Simulation summary

transition-state theory with Eckart tunneling on r2SCAN-D4//ωB97X-D3(BJ) run on gas-phase protolysis Pt(MeCp)(CH3)3 + H2O2 → Pt(MeCp)(CH3)2(OOH) + CH4 (remark: the same calculation in ωB97M-V missed its lab check on rates) finished: log10 of the rate constant in cm³ molecule⁻¹ s⁻¹ (400 °C, high-pressure limit) = -24.0
transition-state theory with Eckart tunneling on PW6B95-D3(BJ)//ωB97X-D3(BJ) run on bimolecular gas-phase abstraction step Cl + Zn(CH3)2 → Zn(CH2)(CH3) + HCl (remark: overstated, as the saddle lies below the reactants; the pair may be trapped as a complex) finished: log10 of the rate constant in cm³ molecule⁻¹ s⁻¹ (100 °C, high-pressure limit) = -9.4, log10 of the rate constant in cm³ molecule⁻¹ s⁻¹ (200 °C, high-pressure limit) = -9.3, log10 of the rate constant in cm³ molecule⁻¹ s⁻¹ (300 °C, high-pressure limit) = -9.3, log10 of the rate constant in cm³ molecule⁻¹ s⁻¹ (400 °C, high-pressure limit) = -9.3
transition-state theory with Eckart tunneling on ωB97M-V//ωB97X-D3(BJ) run on the gas-phase protolysis SiBr4 + CH3C(O)OH → SiBr3OC(CH3)(O) + HBr (remark: this method missed its lab check on rates; part of the path wasn't followed, so the barrier may be higher) finished: log10 of the rate constant in cm³ molecule⁻¹ s⁻¹ (100 °C, high-pressure limit) = -23.0, log10 of the rate constant in cm³ molecule⁻¹ s⁻¹ (200 °C, high-pressure limit) = -21.3, log10 of the rate constant in cm³ molecule⁻¹ s⁻¹ (300 °C, high-pressure limit) = -20.2, log10 of the rate constant in cm³ molecule⁻¹ s⁻¹ (400 °C, high-pressure limit) = -19.4
transition-state theory with Eckart tunneling on PW6B95-D3(BJ)//ωB97X-D3(BJ) run on protonolysis reaction Si(CH3)4(g) + HI(g) → SiI(CH3)3(g) + CH4(g) (remark: the same calculation in ωB97M-V missed its lab check on rates) finished: log10 of the rate constant in cm³ molecule⁻¹ s⁻¹ (100 °C, high-pressure limit) = -31.2, log10 of the rate constant in cm³ molecule⁻¹ s⁻¹ (200 °C, high-pressure limit) = -27.2, log10 of the rate constant in cm³ molecule⁻¹ s⁻¹ (300 °C, high-pressure limit) = -24.7, log10 of the rate constant in cm³ molecule⁻¹ s⁻¹ (400 °C, high-pressure limit) = -22.9
transition-state theory with Eckart tunneling on PW6B95-D3(BJ)//ωB97X-D3(BJ) run on protonolysis reaction AlH(C2H5)2(g) + H2(g) → AlH2(C2H5)(g) + C2H6(g) (remark: the same calculation in ωB97M-V missed its lab check on rates) finished: log10 of the rate constant in cm³ molecule⁻¹ s⁻¹ (100 °C, high-pressure limit) = -25.9, log10 of the rate constant in cm³ molecule⁻¹ s⁻¹ (200 °C, high-pressure limit) = -23.1, log10 of the rate constant in cm³ molecule⁻¹ s⁻¹ (300 °C, high-pressure limit) = -21.3, log10 of the rate constant in cm³ molecule⁻¹ s⁻¹ (400 °C, high-pressure limit) = -19.9
transition-state theory with Eckart tunneling on ωB97M-V//ωB97X-D3(BJ) run on gas-phase ligand exchange Pt(acac)2 + Al(CH3)2Cl → Pt(acac)Cl + Al(acac)(CH3)2, acac: acetylacetonate (remark: not checked against measurements; overstated, as the saddle lies below the reactants; the pair may be trapped as a complex) finished: log10 of the rate constant in cm³ molecule⁻¹ s⁻¹ (100 °C, high-pressure limit) = -13.6, log10 of the rate constant in cm³ molecule⁻¹ s⁻¹ (200 °C, high-pressure limit) = -14.0, log10 of the rate constant in cm³ molecule⁻¹ s⁻¹ (300 °C, high-pressure limit) = -14.3, log10 of the rate constant in cm³ molecule⁻¹ s⁻¹ (400 °C, high-pressure limit) = -14.4
transition-state theory with Eckart tunneling on PBE0-D3(BJ)//ωB97X-D3(BJ) run on gas-phase abstraction Rh(MeCp)(chd) + Cl → Rh(cyclo[C(CH2)CHCHCHCH])(chd) + HCl, chd: 1,3-cyclohexadiene (remark: not checked against measurements; in ωB97M-V at 300 °C it's limited by collisions, so only an upper bound; a lower saddle may exist; overstated, as the saddle lies below the reactants; the pair may be trapped as a complex) finished: log10 of the rate constant in cm³ molecule⁻¹ s⁻¹ (100 °C, high-pressure limit) = -9.4, log10 of the rate constant in cm³ molecule⁻¹ s⁻¹ (200 °C, high-pressure limit) = -9.4, log10 of the rate constant in cm³ molecule⁻¹ s⁻¹ (300 °C, high-pressure limit) = -9.3, log10 of the rate constant in cm³ molecule⁻¹ s⁻¹ (400 °C, high-pressure limit) = -9.3
transition-state theory with Eckart tunneling on r2SCAN-D4//ωB97X-D3(BJ) run on gas-phase protolysis SiH(N(CH3)2)(OH)2 + H2O → Si(N(CH3)2)(OH)3 + H2 (remark: the same calculation in ωB97M-V missed its lab check on rates) finished: log10 of the rate constant in cm³ molecule⁻¹ s⁻¹ (100 °C, high-pressure limit) = -29.6, log10 of the rate constant in cm³ molecule⁻¹ s⁻¹ (200 °C, high-pressure limit) = -26.5, log10 of the rate constant in cm³ molecule⁻¹ s⁻¹ (300 °C, high-pressure limit) = -24.4, log10 of the rate constant in cm³ molecule⁻¹ s⁻¹ (400 °C, high-pressure limit) = -22.9